DFT results

TM gives a chlorine dopant on a sulfur site in Hf3SSe3Te2 in P3m1, no. 156 (1 in 4) (remark: doubtful: it includes the strain energy of another functional's geometry) a substitution energy of 0.18 eV.